Simulation summary

1. non-crystalline In–Ga–Zn oxide with [In]:[Ga]:[Zn] = 10:1:1, O atom (neighbours Zn at 1.92 Å (which has 4 O), In at 2.07 Å (6 O), In at 2.11 Å (6 O)), defect-free quenched configuration #3, spectral broadening 1 eV, measured ZnO peak used as the energy calibration standard: r²SCAN with a full core hole (remark: not checked against measurements; a learned potential made the glass) O K-edge σ_abs at peak 1 of 3 0.78 Mb, X-ray absorption cross-section σ at the 2nd of 3 O K-edge peaks 0.60 Mb, oxygen K-edge X-ray absorption cross section at peak 3 of 3 0.87 Mb
2. gaseous Hf(C13H14)(OMe)(Me) (C13H14 has SMILES CC(C)(c1ccc[cH-]1)c1ccc[cH-]1), from the crystal with space group P21/c, 4 formula units per primitive cell, hypothetical packing copied from the Zr analogue: rev-vdW-DF2 electric dipole moment 1.70 D, average Hf–O bond length 1.919 Å, average Hf–C bond length 2.496 Å